TiO2 in the rutile structure with Al on 2 of the Ti sites and 1 O site left vacant in 8 formula units, lowest arrangement found, (100) film at -2% biaxial strain, space group P1 | r²SCAN+rVV10 (remark: not checked against measurements) | average bond length at the Al sites 1.863 Å | minimum bond length around Al 1.772 Å | Al effective coordination number 5.4 | max. Al displacement from ideal site 0.27 Å | average bond length at the Ti sites 1.918 Å | minimum bond length around Ti 1.741 Å